First-principles data

Compound & Space group & Functional & Energy per atom referenced to the P4/mmm structure [meV per atom] & Poisson's ratio ν$_H$ in the Hill approximation & v$_L$ (polycrystal) [km s⁻¹] & Isotropic aggregate V$_S$ [km s⁻¹] & Θ$_D$ (elastic) [K] \\
\hline
NiRuMo$_2$ & Cmmm & PBEsol & 50.61 & 0.308 & 6.472 & 3.407 & 475.2 \\